K2AsHF6 (space group P1, #1), v_{K}^{0} center (6-fold site), periodic cell with 30 atoms
functional: DD-r²SCANH
computed gap between filled and empty levels: 6.315 eV
net spin moment of the cell: 1 μB
largest spin moment on one atom: 0.349 μB

Ga4B2As3Sb3 (space group P3m1, #156), Sn_{Ga} center (site 2 of 4), 25% Sn-doped
functional: hybrid DFT (HSE06)
computed gap between filled and empty levels: 0.000 eV

titanite-type CaGe2O5 (space group C2/c), Cu substituting for Ca, 1 in 4
functional: hybrid DFT (HSE06)
computed gap between filled and empty levels: 3.525 eV
net spin moment of the cell: 1 μB
largest spin moment on one atom: 0.773 μB

CuAu-ordered copper indium disulfide, Cr_{In} center, substitution level 1/8
functional: DFT-PBEsol
computed gap between filled and empty levels: 0.000 eV

In6AlSb7 (space group I-4m2), neutral Sb vacancy (site 2 of 4), 28-atom cell
functional: DFT-PBEsol
computed gap between filled and empty levels: 0.000 eV

Sc2MnS4 (space group C2/m, #12), Cu_{Mn} center, substitution level 1/4
functional: DFT-PBEsol
remark: doubtful: the moment doesn't fit the electron count, so bands are partly filled on this k-mesh
computed gap between filled and empty levels: 0.000 eV

In4NP2As (space group Amm2, #38), P_{N}^{0} center, periodic cell with 32 atoms
functional: PBEsol+D3(BJ)
computed gap between filled and empty levels: 0.000 eV

SnSi7Ge8 (space group P-42m, #111), v_{Si}^{0} center (site 4 of 4), periodic cell with 32 atoms
functional: DFT-PBEsol
computed gap between filled and empty levels: 0.000 eV

LaGaSbBi (space group P2_1, #4), P_{Bi} center, substitution level 1/8
functional: hybrid DFT (HSE06)
computed gap between filled and empty levels: 0.000 eV

TiPt3SSe7 (space group Cm), neutral Pt vacancy (site 1 of 3), 24-atom cell
functional: SCAN+rVV10
computed gap between filled and empty levels: 0.000 eV

In2Ga4As3Sb3 (space group P31m, #157), Pb_{In} center, substitution level 1/6
functional: GAM
computed gap between filled and empty levels: 0.000 eV

SnGeSi6 (space group P3m1, #156), Ge_{i}^{0} center, periodic cell with 32 atoms
functional: hybrid DFT (HSE06)
computed gap between filled and empty levels: 0.000 eV

Ca2Ta2O7 (space group Fd-3m), Bi substituting for Ta, 1 in 8
functional: DFT (r2SCAN)
remark: doubtful
computed gap between filled and empty levels: 1.229 eV

CdSiP2 (space group I-42d), V substituting for Cd, 1 in 10
functional: hybrid DFT (HSE06)
computed gap between filled and empty levels: 1.325 eV
net spin moment of the cell: 3 μB
largest spin moment on one atom: 2.481 μB

Ni5AsTe2, Bi substituting for As in a sheet, 1 in 4
functional: DFT (r2SCAN)
computed gap between filled and empty levels: 0.000 eV

iron(III) oxybromide (space group P2/c, #13), v_{Fe}^{0} center, periodic cell with 24 atoms
functional: SOGGA
computed gap between filled and empty levels: 0.000 eV